Calculated properties

## H₃CdSI₃ (space group #1), 2D form, 4 ML
HSE06+D3 results
remark: doubtful
valence band maximum below the vacuum level: 4.97 eV

## CaYPt₂ intermetallic (space group #38), (110) slab, 10.0 Å thick film
HSE12s results
work function Φ: 3.19 eV

## Nb2V3Rh (space group P63/mmc), Ta substituting for Nb, 1 in 12
BEEF-vdW results
density of states within about 0.4 eV of the Fermi energy: 1.111 states/eV per atom

## Hf4GeC2Bi (space group P-6m2), (11-20) surface, 6.7 Å film
AM05 results
density of states within about 0.2 eV of the Fermi energy: 0.477 states/eV per atom

## LiAlSi2O6 (space group C222), Ge substituting for Al, 1 in 4
LAK results
remark: doubtful: it includes the strain energy of another functional's geometry
substitutional energy: 6.55 eV

## Hf₄ZrRh intermetallic (space group #123)
PBEsol results
E_f: -0.29 eV/atom

## CoAl₅ intermetallic (space group #164), (101̄0) slab, 12.1 Å thick film
PBEsol+SOC results
density of states within about 0.2 eV of the Fermi energy: 0.594 states/eV per atom
maximum atom-resolved spin moment: 0.709 μB
largest orbital moment magnitude on any atom: 0.054 μB

## RuRh₂Co intermetallic (space group #123)
MACE-MPA-0 (machine-learned potential) results
remark: without LO-TO splitting
highest Γ-point phonon frequency: 227 cm⁻¹

## Ag₂In intermetallic (space group #62), (001) slab, 13.2 Å thick film
PBEsol results
work function Φ: 4.24 eV

## Li2MnBr2Cl2 (space group Pmm2)
r2SCAN results
average volume per atom: 21.8 Å³/atom

## hexagonal AgNiO₂ (space group #194), Fᵢ (q = 0) defect, 32-atom cell, chemical potentials of the pure elements
r2SCAN results
remark: doubtful: the cells may differ in a second way, such as a distortion that only some of them made, so their differences needn't come from the stated change
formation energy: 0.81 eV

## Cu₂CdSnSTe₃ (space group #8), Se(Te) defect (site 2 of 2), 1 in every 12 substituted
r2SCAN results
substitutional energy: -0.35 eV

## MnPdS₂ (manganese palladium sulfide) (space group #166), (101̄0) slab, 4.5 Å thick film
PBEsol results
mean nearest-neighbour distance: 2.212 angstrom
film thickness measured between the outermost atomic centers: 3.458 angstrom
shortest nearest-neighbor distance: 2.166 angstrom

## Ru₃PtNi₂ intermetallic (space group #51), (100) slab, 5.6 Å thick film
r2SCAN results
mean nearest-neighbour distance: 2.516 angstrom
film thickness measured between the outermost atomic centers: 3.727 angstrom
shortest nearest-neighbor distance: 2.448 angstrom

## VCr intermetallic (space group #65)
LDA results
density of states within about 0.2 eV of the Fermi energy: 0.903 states/eV per atom
mean Fermi speed: 4.671 10⁵ m/s

## Fr2AgAuCl6 (space group I4/mmm)
PBEsol results
calculated bandgap: 0.59 eV

## TiMo intermetallic (space group #59)
r2SCAN results
a-axis length: 4.481 angstrom
b-axis length: 6.335 angstrom
lattice constant c: 9.019 angstrom
density ρ: 7.463 g/cm3
mean nearest-neighbour distance: 2.666 angstrom
shortest nearest-neighbor distance: 2.591 angstrom

## Ca₄Mg₅Sc intermetallic (space group #123), (110) slab, 8.0 Å thick film
PBEsol results
density of states within about 0.2 eV of the Fermi energy: 1.145 states/eV per atom

## phi-AgIn₂ (space group #140), Bi(Ag) defect, 1 in every 8 substituted
r2SCAN results
density of states within about 0.4 eV of the Fermi energy: 0.376 states/eV per atom

## MnNiGe (manganese nickel germanide) (space group #62), (001) slab, 10.5 Å thick film
r2SCAN results
density of states within about 0.2 eV of the Fermi energy: 0.621 states/eV per atom
near-E_F spin polarization: -27.05 %
maximum atom-resolved spin moment: 4.073 μB

## Y₂Sb (yttrium antimonide) (space group #129)
PET-MAD-S 1.6 (machine-learned potential) results
E_f: -0.97 eV/atom

## YRuSn₂ intermetallic (space group #63), (001) slab, 14.7 Å thick film
r2SCAN results
surface formation energy: 1.20 J m⁻²

## Sc₃Rh₂PdGa₃ intermetallic (space group #157), Vac(Ga) (q = 0) defect, 27-atom cell, chemical potentials of the pure elements
r2SCAN results
formation energy: 1.98 eV

## CsHO (space group #62), (100) slab, 4.4 Å thick film
SevenNet-l3i5 (machine-learned potential) results
surface formation energy: 0.12 J m⁻²

## ScW₅ intermetallic (space group #12)
r2SCAN results
density of states within about 0.4 eV of the Fermi energy: 0.669 states/eV per atom

## Na₂Te₂AsPO₁₀ (space group #1)
r2SCAN-L results
average electron effective mass: 1.47 mₑ

## V3Mo2Ru (space group P4/mmm), Mn substituting for Ru, 1 in 4
HISS results
density of states within about 0.4 eV of the Fermi energy: 0.416 states/eV per atom

## Ru₂Al₃ intermetallic (space group #139), Li(Ru) defect, x_Li = 25%
r2SCAN+rVV10 results
density of states within about 0.4 eV of the Fermi energy: 0.326 states/eV per atom

## CaPb3Zr4O12 (space group P1), neutral Zr vacancy (site 3 of 4), 40-atom cell, from the pure elements
LDA results
remark: doubtful: it includes the strain energy of another functional's geometry
formation energy: 12.68 eV

## LaF₂I (space group #166), Vac(I) (q = 0) defect, 32-atom simulation cell
rVV10 results
total spin moment per cell: 1 μB
maximum atom-resolved spin moment: 0.105 μB

## Sc₂GaAl₂N₅ (scandium gallium aluminum nitride) (space group #166), Ge(Ga) defect, 1 in every 4 substituted
PBEsol results
substitutional energy: 1.34 eV

## CoSn₂ intermetallic (space group #140), (101) slab, 4.1 Å thick film
vdW-DF-C09 results
work function Φ: 4.30 eV